Simulation summary

Calculations on w-BN (under uniaxial strain of +1.2% in the [1-100] direction) with r²SCAN yield a ⟨ε⊥⟩ of -0.107 %.

With r²SCAN, we obtain for TiAl3-type Pd3In (space group I4/mmm, no. 139) (under uniaxial strain of +0.75% in the [110] direction) a ⟨ε⊥⟩ of -0.284 %.

Calculations on TaRuCo (space group P63/mmc, no. 194) (under uniaxial strain of -3% in the [0001] direction) with r²SCAN yield a ⟨ε⊥⟩ of 0.777 %.

With HSE06, we obtain for Cs5AgCl4 (space group I4/mmm, no. 139) (under uniaxial strain of +0.8% in the [001] direction) a ⟨ε⊥⟩ of -0.126 %.

Calculations on AlGaSnI6 (space group R3, no. 146) (under uniaxial strain of -0.5% in the [1-100] direction) with r2SCAN+D3(BJ) yield a ⟨ε⊥⟩ of 0.123 %.

Calculations on CaRhNiSi2 (space group I-4m2) (+1.2% uniaxial strain along [110]) with r²SCAN yield a ⟨ε⊥⟩ of -0.340 %.

With r²SCAN, we obtain for Zr2As (space group I4/mmm, no. 139) (under uniaxial strain of +1% in the [001] direction) a ⟨ε⊥⟩ of -0.244 %.

With r²SCAN, we obtain for ZrAl2 (space group P6/mmm) (-4.5% uniaxial strain along [1-100]) a ⟨ε⊥⟩ of 1.237 %.

With HSE06, we obtain for Cu2InAlS4 (space group I-42m, no. 121) (under uniaxial strain of -1.5% in the [001] direction) a ⟨ε⊥⟩ of 0.538 %.

With r²SCAN, we obtain for Mg3ZnO4 (space group R-3m) (-1% uniaxial strain along [0001]) a ⟨ε⊥⟩ of 0.197 %.

With r²SCAN, we obtain for SnSiC (space group P-3m1, no. 164) (under uniaxial strain of +1.5% in the [1-100] direction) a ⟨ε⊥⟩ of -0.244 %.

With r²SCAN, we obtain for hexagonal La2O3 (space group P-3m1) (+2% uniaxial strain along [1-100]) a ⟨ε⊥⟩ of -0.804 %.

Calculations on BeSe (space group P42/mnm, no. 136) (under uniaxial strain of -2% in the [001] direction) with r²SCAN yield a ⟨ε⊥⟩ of 0.517 %.

With r²SCAN, we obtain for Y2In (space group P63/mmc, no. 194) (under uniaxial strain of +1.2% in the [1-100] direction) a ⟨ε⊥⟩ of -0.439 %.

Calculations on BiTeS (space group C2/m) (+1.2% uniaxial strain along [010]) with GGA-PBEsol yield a ⟨ε⊥⟩ of -0.413 %.

Calculations on Sn3Ge4C (space group P3m1, no. 156) (under uniaxial strain of +1% in the [0001] direction) with r²SCAN yield a ⟨ε⊥⟩ of -0.164 %.

Calculations on Rb3K3TeS2Se3 (space group R3, no. 146) (under uniaxial strain of +1.5% in the [1-100] direction) with HSE06 yield a ⟨ε⊥⟩ of -0.461 %.

With HSE06, we obtain for CdZn3Se2Te2 (space group R3m, no. 160) (under uniaxial strain of +0.75% in the [11-20] direction) a ⟨ε⊥⟩ of -0.215 %.

With r²SCAN, we obtain for TiMo3Si2C6 (space group P3m1, no. 156) (under uniaxial strain of +1.5% in the [0001] direction) a ⟨ε⊥⟩ of -0.439 %.

Calculations on stannite Cu2HgSnS4 (under uniaxial strain of -2% in the [110] direction) with r²SCAN yield a ⟨ε⊥⟩ of 0.670 %.

With r²SCAN, we obtain for stannite Cu2HgSnSe4 (space group I-42m, no. 121) (under uniaxial strain of +1.5% in the [110] direction) a ⟨ε⊥⟩ of -0.496 %.

Calculations on Sr2Ga2Al2TeS7 (space group Cm) (+1.2% uniaxial strain along [100]) with r²SCAN yield a ⟨ε⊥⟩ of -0.242 %.

Calculations on alpha-quartz GeO2 (under uniaxial strain of -1.6% in the [1-100] direction) with r²SCAN yield a ⟨ε⊥⟩ of 0.365 %.

Calculations on VWCN (space group P3m1, no. 156) (under uniaxial strain of +0.8% in the [11-20] direction) with r²SCAN yield a ⟨ε⊥⟩ of -0.164 %.

With GGA-PBEsol, we obtain for InBSb2 (space group P-4m2, no. 115) (under uniaxial strain of +0.8% in the [001] direction) a ⟨ε⊥⟩ of -0.274 %.

Calculations on TaNi5 (space group P-62m, no. 189) (under uniaxial strain of -4.5% in the [0001] direction) with r²SCAN yield a ⟨ε⊥⟩ of 1.508 %.

Calculations on TaP (space group I41md, no. 109) (under uniaxial strain of -0.8% in the [110] direction) with r²SCAN yield a ⟨ε⊥⟩ of 0.195 %.

Calculations on In2GaAl2N5 (space group R3m, no. 160) (under uniaxial strain of -1% in the [1-100] direction) with r²SCAN yield a ⟨ε⊥⟩ of 0.268 %.

Calculations on Sn3Ge2C (space group I-4m2, no. 119) (under uniaxial strain of -2% in the [001] direction) with r²SCAN yield a ⟨ε⊥⟩ of 0.619 %.

With HSE06, we obtain for ordered AlAs0.2Sb0.8 (space group R3m, no. 160) (under uniaxial strain of +1% in the [1-100] direction) a ⟨ε⊥⟩ of -0.239 %.

Calculations on NiSn (space group P63/mmc, no. 194) (under uniaxial strain of +1.5% in the [0001] direction) with r²SCAN yield a ⟨ε⊥⟩ of -0.487 %.

Calculations on CsCo2P2 (space group I4/mmm, no. 139) (under uniaxial strain of -0.8% in the [001] direction) with r²SCAN yield a ⟨ε⊥⟩ of 0.134 %.